Computed values

| Crystal | Symmetry | Method | Cell volume per atom [Å³ per atom] |
|---|---|---|---|
| FeSi | Pm-3m | HSE06 | 10 |